Simulation summary

- Au$_{2}$InGa$_{2}$ in P6$_{3}$/mmc: r2SCAN average volume per atom 20.2 Å³ per atom
- Y$_{2}$InSn$_{3}$ in Amm2: r2SCAN average volume per atom 26.1 Å³ per atom
- Ba2GaSn3 in P3m1: r2SCAN average volume per atom 34.0 Å³ per atom
- CoAl6Ge2 in P-62m: r2SCAN+rVV10 average volume per atom 15.7 Å³ per atom